First-principles data

When ordered SrSi₀.₂₅Ge₀.₇₅ [Cm] is calculated with r2SCAN meta-GGA, the elastic-constant Debye temperature TD is 290.5 K. When TaMoN₂ [P6̄m2] is calculated with DFT (PBEsol), the elastic-constant Debye temperature TD is 614.1 K. We ran PET-OMat-S (machine-learned potential) on La₃Cu [P4/mmm] and found that its elastic-constant Debye temperature TD is 172.3 K. When β-Y₂Si₂O₇ [C2/m] is calculated with DFT (PBEsol), the elastic-constant Debye temperature TD is 545.3 K.